DFT results

[r2SCAN] intermetallic CeRuSn in C2/m, No. 12: reflectivity at 450 nm = 45 %, reflectivity at 550 nm = 49 %, reflectivity at 633 nm = 49 %, reflectivity at 650 nm = 48 %
[r2SCAN] Sr2GeO4 in Fddd, No. 70: bulk elastic modulus = 87 GPa